Simulation summary

When hexagonal ZnI (#194) is calculated with HSE06+D3, the theoretical band gap is 2.58 eV. We ran DFT (r2SCAN) on tetragonal CuNi6O12 (#119) and found that its volume is 9.9 Å³/atom. We ran AMSET (on r2SCAN's bands) on Zn6Ge5SiAs12 (I-4) (wavelength: 630, thickness: 500, diameter: 5, bias: 0, gap: HSE06, bands: semilocal) and found that its mobility of electrons in the photodiode is 10494.1 cm²/(V s) and its mobility of holes in the photodiode is 766.0 cm²/(V s). When Na2CuO2 (Immm) is calculated with r2SCAN+U, the largest atomic moment is 0.63 μB, the magnetisation is 0.00 T and the lead of parallel spins over the best other order is -7 meV per magnetic atom. We ran hybrid DFT (HSE06) on cubic Ca3PbTe4 (#221) and found that its theoretical band gap is 1.62 eV. When monoclinic Cs(OF2)(PF6) (#14) is calculated with hybrid DFT (HSE06), the theoretical least direct gap is 6.27 eV. When L12 CoNi3 (#221) is calculated with phonons alone in PBEsol, with the spins held in order, at 300 K, the phonon-limited resistivity at 300 K is 1.92 μΩ cm and the phonon-limited mean free path of electrons at 300 K is 68.8 nm. When GeRe2O6 (P-31m) is calculated with r2SCANh, the theoretical least direct gap is 1.13 eV, the theoretical band gap with spin-orbit coupling is 0.82 eV, the density is 10.27 g/cm³ and the energy above competing phases is 55 meV/atom.